compound	method	result
CdZnTe$_2$(100) (P$\bar{4}$m2) [zincblende (110)]/Ba$_2$ZnAs$_2$(010) (Ibam) interface	r²SCAN+rVV10	work of separation (WoS) 0.506 J m⁻²; minimum atom–atom distance between film and substrate 2.77 Å; interfacial dipole energy 1.81 eV
NiSi$_2$(111) (Fm$\bar{3}$m)/HfH$_2$(101) (I4/mmm) interface	r²SCAN+rVV10	work of separation (WoS) 2.10 J m⁻²; minimum atom–atom distance between film and substrate 2.55 Å; contact potential 0.941 eV
P63/mmc SrAgP(10-12) on P-3m1 CaMg2N2(10-11)	r²SCAN+rVV10	work of separation (WoS) 0.876 J m⁻²; minimum atom–atom distance between film and substrate 2.34 Å; interfacial dipole energy 0.714 eV
Fm-3m Cs2PtCl6(100) on I-42d AgInSe2(110), fit 2	r²SCAN+rVV10	work of separation (WoS) 0.231 J m⁻²; minimum atom–atom distance between film and substrate 2.63 Å; interfacial dipole energy -1.33 eV
R3m InSe(0001) on Imma MgB7(001)	r²SCAN+rVV10	work of separation (WoS) 0.340 J m⁻²; minimum atom–atom distance between film and substrate 2.80 Å; interfacial dipole energy 0.161 eV
Y$_2$Si$_2$O$_7$(110) (C2/m)/CdSe(110) (F$\bar{4}$3m) interface	r²SCAN+rVV10	work of separation (WoS) 0.535 J m⁻²; minimum atom–atom distance between film and substrate 2.24 Å; interfacial dipole energy -1.11 eV
two-layer CuSe$_2$Br slab	r²SCAN+rVV10	reversible work of separation per unit interface area 0.270 J m⁻²; shear stiffness 20.1 GPa/nm; interlayer gap measured between outermost atom centers 2.30 Å
SrSnO$_3$(010) (Pnma)/LiH(100) (Fm$\bar{3}$m) interface	r²SCAN+rVV10	work of separation (WoS) 1.52 J m⁻²; minimum atom–atom distance between film and substrate 1.93 Å; interfacial dipole energy 0.716 eV
Fm-3m YP(100) on Fm-3m ZrN(100)	r²SCAN+rVV10	work of separation (WoS) 1.21 J m⁻²; minimum atom–atom distance between film and substrate 2.75 Å; contact potential 1.93 eV
NaCl(100) (Fm$\bar{3}$m)/ZrO$_2$(100) (P4$_2$/nmc) interface, fit 2	r²SCAN+rVV10	work of separation (WoS) 0.630 J m⁻²; minimum atom–atom distance between film and substrate 2.21 Å; interfacial dipole energy -0.183 eV
Ru(0001) (P6$_3$/mmc)/RuO$_2$(101) (P4$_2$/mnm) interface	r²SCAN+rVV10	work of separation (WoS) 3.06 J m⁻²; minimum atom–atom distance between film and substrate 1.94 Å; contact potential -0.166 eV
CuAl(001) (C2/m)/Pd(100) (Fm$\bar{3}$m) interface	r²SCAN+rVV10	work of separation (WoS) 5.24 J m⁻²; minimum atom–atom distance between film and substrate 2.42 Å; contact potential -1.30 eV
SnSe(010) (Cmcm)/Na$_2$Te(111) (Fm$\bar{3}$m) interface	r²SCAN+rVV10	work of separation (WoS) 0.379 J m⁻²; minimum atom–atom distance between film and substrate 2.97 Å; interfacial dipole energy 0.753 eV
Zr(10$\bar{1}$0) (P6$_3$/mmc)/TaC(100) (Fm$\bar{3}$m) interface	r²SCAN+rVV10	work of separation (WoS) 3.63 J m⁻²; minimum atom–atom distance between film and substrate 2.22 Å; contact potential 0.247 eV
AlInP$_2$(100) (P$\bar{4}$m2) [zincblende (110)]/BN(110) (F$\bar{4}$3m) interface	r²SCAN+rVV10	work of separation (WoS) 0.594 J m⁻²; minimum atom–atom distance between film and substrate 1.87 Å; interfacial dipole energy -0.101 eV
C2/m Ni3Sn4(100) on Pm-3m ZrIr3(100), fit 2	r²SCAN+rVV10	work of separation (WoS) 4.07 J m⁻²; minimum atom–atom distance between film and substrate 2.45 Å; contact potential -0.657 eV